r2SCAN meta-GGA gives orthorhombic Pd2AgAs6 in Pca2_1 a bulk modulus K of 103 GPa.